{"formula": "Ca2CoNi3P4", "sg": "P-4m2, #115", "xc": "PET-OMat-S (machine-learned potential)", "Hill-averaged shear modulus GH [GPa]": 57.42, "Hill Young's modulus EH [GPa]": 148.4, "stiffness matrix element C11 [GPa]": 185.3, "stiffness matrix element C12 [GPa]": 78.58, "stiffness matrix element C13 [GPa]": 85.89, "stiffness matrix element C33 [GPa]": 201.3}
{"formula": "RbAgBr3", "sg": "I4/m", "case": "+2% uniaxial strain along [100]", "xc": "PBEsol", "mean density of states in a window of roughly ±0.2 eV centred on EF [states/eV per atom]": 0.220, "energy difference ΔE with respect to the unstrained lattice [meV atom⁻¹]": -0.038, "uniaxial tensile stress (negative in compression) [GPa]": 0.192}
{"formula": "BeHgZn2Te4", "sg": "R3m", "xc": "r²SCAN", "average volume per atom [Å³/atom]": 28.7}
{"formula": "HBr phase III", "sg": "Cmc21, #36", "case": "biaxially strained by -1.2% in the (001) plane", "xc": "HSE06@PBE", "calculated lowest direct bandgap [eV]": 5.838}
{"formula": "CaGeC2O6", "sg": "R-3, #148", "case": "fixed CaSnC2O6 cell", "xc": "HSE06", "absorption edge at α = 10 μm⁻¹ [eV]": 5.121, "power reflection coefficient at 589 nm [%]": 8.662, "refractive index at 589 nm": 1.834, "k (589 nm)": 0.000, "refractive index at 193 nm": 1.789, "k (193 nm)": 0.595}
{"formula": "Ga5N4Sb", "sg": "R3m, #160", "xc": "r²SCAN", "average volume per atom [Å³/atom]": 14.6}
{"formula": "TePCl", "sg": "P3m1", "case": "on the lattice of TeAsCl", "xc": "PBEsol+D3", "Hill-averaged shear modulus GH [GPa]": 20.91, "Hill Young's modulus EH [GPa]": 50.32, "stiffness matrix element C11 [GPa]": 84.06, "stiffness matrix element C12 [GPa]": 16.04, "stiffness matrix element C13 [GPa]": 15.01}
{"formula": "2H-NbSe2", "sg": "P63/mmc", "xc": "r2SCAN+D3(BJ)", "unit cell dimension a [Å]": 3.459, "c-axis lattice parameter [Å]": 12.90, "crystallographic density Dx [g/cm³]": 6.229, "average nearest-neighbor distance [Å]": 2.598, "shortest Se–neighbor distance in the first coordination shell [Å]": 2.598, "largest Se–ligand distance in the first coordination shell [Å]": 2.598, "observed": "a = 3.44 Å, density 6.3 g/cm³ (hexagonal, 298 K)"}
{"formula": "V2FePt9", "sg": "P4/mmm, #123", "xc": "BEEF-vdW", "average volume per atom [Å³/atom]": 15.2}
{"formula": "AgPd4Sn", "sg": "F-43m, #216", "case": "fixed AgCu4Sn cell", "xc": "PBEsol+DMFT", "largest lasting magnetic moment of any d shell in the paramagnetic regime [Bohr magnetons]": 0.032, "largest equal-time local magnetic moment of any d shell [Bohr magnetons]": 0.677, "quasiparticle mass renormalization": 1.042}
{"formula": "Al5GaP5As", "sg": "Pmm2, #25", "xc": "DD-r2SCANH", "calculated band gap [eV]": 2.38}
{"formula": "CuAgP2O4", "sg": "P1, #1", "xc": "PBEsol", "remark": "doubtful", "directionally averaged hole effective mass (harmonic mean) [m0]": 2.592}
{"formula": "Au2CuSn", "sg": "P4/mmm, #123", "xc": "HSE06", "calculated band gap [eV]": 0.00}
{"formula": "Ir2PtCu", "sg": "P4/mmm, #123", "xc": "PBEsol", "stiffness matrix element C13 [GPa]": 243.9, "stiffness matrix element C33 [GPa]": 334.8, "stiffness matrix element C44 [GPa]": 170.0, "Voigt-Reuss-Hill Poisson ratio ν_VRH": 0.314, "speed of sound (longitudinal, polycrystalline) [km/s]": 4.835, "transverse sound velocity vt of the polycrystalline aggregate [km/s]": 2.517}
{"formula": "Nb2W2S5Se3", "sg": "P3m1, #156", "case": "at 3 GPa", "xc": "HSE06+D3(BJ)", "calculated band gap [eV]": 0.00}
{"formula": "K3Ag3SbAs", "sg": "R3m, #160", "case": "at 3 GPa", "xc": "evGW0@PBEsol", "absorption edge at α = 10 μm⁻¹ [eV]": 2.122, "power reflection coefficient at 589 nm [%]": 34.12, "refractive index at 589 nm": 3.753, "k (589 nm)": 0.442, "refractive index at 193 nm": 1.058, "k (193 nm)": 1.392}
{"formula": "KPN2", "sg": "Fd-3m", "xc": "DD-r2SCANH", "calculated band gap [eV]": 4.91}
{"formula": "Mg4Sn3", "sg": "Immm", "xc": "r²SCAN", "average volume per atom [Å³/atom]": 23.3}
{"formula": "HfTiGa4Al6", "sg": "I-42m, #121", "xc": "r²SCAN", "unit cell dimension a [Å]": 5.629, "c-axis lattice parameter [Å]": 13.05, "crystallographic density Dx [g/cm³]": 5.356, "average nearest-neighbor distance [Å]": 2.608}
{"formula": "211 MAX phase Ti2AlC", "xc": "RPA@r2SCAN", "remark": "doubtful: it includes the strain energy of another functional's geometry", "formation enthalpy [eV/atom]": -0.74}
{"formula": "Mg3Sb2O8", "sg": "Cmce, #64", "xc": "PET-OMat-S (machine-learned potential)", "remark": "without LO-TO splitting", "highest-frequency Γ mode without LO–TO splitting [cm^-1]": 765}
{"formula": "zinc-blende GaSb", "sg": "F-43m", "xc": "LDA", "compression modulus [GPa]": 56, "observed": "bulk modulus 56.3 GPa (zincblende)"}
{"formula": "Sr2LuBiO6", "sg": "C2/m", "case": "+1.6% biaxial strain in the (010) plane", "xc": "PBEsol", "remark": "doubtful", "conduction-band effective mass [m0]": 0.48}
{"formula": "Al5PAs4", "sg": "Imm2, #44", "xc": "optB88-vdW", "remark": "doubtful", "conduction-band effective mass [m0]": 0.39}